Simulation summary

Task: estimate the rev-vdW-DF2 result for MoSe₈V₂W (P-6m2, hexagonal).
Answer: density of states within about 0.4 eV of the Fermi level 0.313 states/eV per atom, spin polarisation near the Fermi level -17.41 % and largest spin moment on one atom 0.827 μB

Q: What does DFT-PBE give for C₂NbTa (P3m1, trigonal) (remark: doubtful)?
A: The density of states within about 0.4 eV of the Fermi level is 0.443 states/eV per atom.

Task: estimate the DFT-PBE result for C₆Nb₃Ta₂Ti (Pm, monoclinic) (uniaxial [010] strain of -3.6%).
Answer: density of states within about 0.4 eV of the Fermi level 0.340 states/eV per atom

Task: estimate the DFT-PBEsol result for HfMoTi2O8 (C2/m).
Answer: density of states within about 0.4 eV of the Fermi level 0.335 states/eV per atom, spin polarisation near the Fermi level 54.90 % and largest spin moment on one atom 1.294 μB